Computed values

RuB [P$\bar{6}$m2, No. 187], -1% biaxial strain in the (10-10) plane | DFT-PBEsol | density of states within about 0.2 eV of the Fermi energy 0.276 states/eV per atom | mean Fermi speed 6.657 10⁵ m/s | elastic strain energy 4.571 meV per atom | mean in-plane normal stress in the tension-positive convention -7.443 GPa
Hf$_6$PtAl$_2$ [P$\bar{6}$2m, No. 189], at 8 GPa | DFT (r2SCAN) | density of states within about 0.2 eV of the Fermi energy 0.714 states/eV per atom
PtAg8 [I4/mmm] | r2SCAN+rVV10 | density of states within about 0.2 eV of the Fermi energy 0.245 states/eV per atom
TaTiRu3Co3 [P4mm] | WC | density of states within about 0.2 eV of the Fermi energy 1.196 states/eV per atom
Y$_2$B$_3$C [Imm2, No. 44] | DFT (LDA) | density of states within about 0.2 eV of the Fermi energy 0.232 states/eV per atom
BaLaAu$_2$Sn$_2$ [P$\bar{3}$m1, No. 164], +0.5% uniaxial strain along [0001] | hybrid DFT (HSE06) | density of states within about 0.2 eV of the Fermi energy 0.521 states/eV per atom
L12 VPd$_3$ | MS1 | density of states within about 0.2 eV of the Fermi energy 0.985 states/eV per atom | mean Fermi speed 2.491 10⁵ m/s | DOS spin polarization near E$_F$ 61.75 % | largest local magnetic moment (spin contribution) 1.541 Bohr magnetons
TiNb$_2$Ru$_5$Al$_2$ [P4/mmm, No. 123] | SOGGA | density of states within about 0.2 eV of the Fermi energy 0.437 states/eV per atom
Ti$_3$C$_2$N [P$\bar{3}$m1, No. 164], on the lattice of Zr3C2N | DFT (r2SCAN) | density of states within about 0.2 eV of the Fermi energy 0.296 states/eV per atom | ħω_p (directional average) 3.984 eV | in-plane Drude plasma frequency 4.387 eV | ħω_p,c 3.019 eV | directionally averaged resistivity–mean free path product 16.28 10⁻¹⁶ Ω m² | basal-plane resistivity scaling figure of merit (ρ$_{0λ}$) 13.48 10⁻¹⁶ Ω m²
Ta3In [P4/mmm] | PBEsol+SOC | density of states within about 0.2 eV of the Fermi energy 0.606 states/eV per atom | mean Fermi speed 3.312 10⁵ m/s
BaSrPdAg [F$\bar{4}$3m, No. 216] | WC | density of states within about 0.2 eV of the Fermi energy 0.534 states/eV per atom | mean Fermi speed 5.664 10⁵ m/s
ZrPtGa5 [P4/mmm] | DFT (r2SCAN) | density of states within about 0.2 eV of the Fermi energy 0.368 states/eV per atom
Pt$_4$Ag$_3$ [I4/mmm, No. 139] | HISS | density of states within about 0.2 eV of the Fermi energy 0.402 states/eV per atom
NbO [Pm-3m], at 10 GPa | DFT (r2SCAN) | density of states within about 0.2 eV of the Fermi energy 0.328 states/eV per atom | ħω_p (directional average) 5.557 eV | directionally averaged resistivity–mean free path product 10.89 10⁻¹⁶ Ω m²
LaAuGe [P$\bar{6}$m2, No. 187] | DFT-PBEsol | density of states within about 0.2 eV of the Fermi energy 0.710 states/eV per atom | mean Fermi speed 3.139 10⁵ m/s
Ti$_4$LiAg [P4/mmm, No. 123] | DFT (r2SCAN) | density of states within about 0.2 eV of the Fermi energy 0.651 states/eV per atom | ħω_p (directional average) 2.795 eV | in-plane Drude plasma frequency 2.665 eV | ħω_p,c 3.040 eV | directionally averaged resistivity–mean free path product 21.32 10⁻¹⁶ Ω m² | basal-plane resistivity scaling figure of merit (ρ$_{0λ}$) 23.50 10⁻¹⁶ Ω m²